Calculated properties

rhombohedral Zr₂PS₂ [R3̄m]; r2SCAN; net magnetic moment μ: 0.00 μB/atom
(100) chalcopyrite zinc silicon diphosphide surface; r2SCAN+rVV10; surface energy σ: 1.28 J m⁻²